Experiment gives MnGe (P213) a saturation moment per atom of 0.95 μB (B20, in a saturating field, 5 K, approximate; field-induced technical saturation above about 13 T, helimagnet, magnetization curves). With DFT-PBE, we obtain for B20-type manganese monogermanide a net magnetization of 1.0 μB/atom.